Calculated properties

Task: estimate the DFT (LDA) result for GeSi2 (C2/m) (remark: doubtful: it includes the strain energy of another functional's geometry).
Answer: formation energy 0.05 eV per atom

Task: estimate the revPBE result for a neutral Mg vacancy in Na2MgSn (P63/mmc) (under +1.5% of biaxial strain in the (0001) plane, 32-atom cell) (remark: doubtful).
Answer: net spin moment of the cell 0.017 μB

Task: estimate the LAK result for a (001)-oriented surface of ZrSnO$_{4}$ (zirconium tin oxide) (I4$_{1}$/amd) (6.9 Å film).
Answer: work function 6.95 eV

Q: What does DFT-PBEsol give for FeB-type YPt?
A: The lattice constant a is 6.906 Å, the lattice constant b is 4.495 Å, the lattice constant c is 5.503 Å, the density is 11.04 g/cm³, the mean distance to the nearest neighbour is 2.851 Å and the shortest distance between two atoms is 2.851 Å.